Computed values

Within DFT-r2SCAN, Sn2Ge3SiO12 (Cmm2) is found to have a magnetic moment of 0.00 μB per atom. Na9Sr(CN2)5(N3) (P4/mmm) was studied in DFT-r2SCAN, where its magnetic moment equals 0.00 μB per atom.